crystal	space group	theory	remark	magnetic moment per atom [Bohr magnetons per atom]
GdYNb2O8	I-4m2	BEEF-vdW	-	0.58
MnFe2Pt	I4/mmm	HSE06	not the ground state	2.58
Mn2Ga2Se5	P-3m1, trigonal	LDA	not the ground state	1.05
Cu4CoSnSiS7	P1, triclinic	r2SCANh	not the ground state	0.21